formula; space group; case; theory; remark; theoretical compressive strength at the first true-stress peak [GPa]; compressive ε_eng at σ_peak [%]
BAs; F-43m; under [100] uniaxial compressive stress; RPBE; not checked against measurements; 30.1; 24